DFT results

Compound & Symmetry & Method & Result \\
\hline
HgBaTe$_2$ & R$\bar{3}$m, rhombohedral & DFT-PBEsol & ρ 7.154 g cm⁻³; average nearest-neighbor distance ⟨d$_{NN}$⟩ 3.182 Å; cell length a 4.665 Å; lattice constant c 21.91 Å; Ba-site bond length averaged over the 6 nearest neighbours 3.423 Å \\
AlInSe$_3$ & P6$_3$/mmc, hexagonal & DFT-PBE & ρ 5.019 g cm⁻³; average nearest-neighbor distance ⟨d$_{NN}$⟩ 2.587 Å; cell length a 4.218 Å; lattice constant c 16.27 Å; mean distance between the Se site and its first-shell neighbors 2.686 Å \\